tetragonal Th2IrN2 in I4/mmm, no. 139
functional: PBEsol
phonon-limited resistivity at 300 K: 12.9 μΩ cm

rhombohedral GaCrF6 in R-3, no. 148
functional: r2SCAN+U
volume: 11.6 Å³ per atom